[PBEsol] zinc blende magnesium selenide, -1.2% biaxial strain parallel to (111): static relative permittivity = 7.1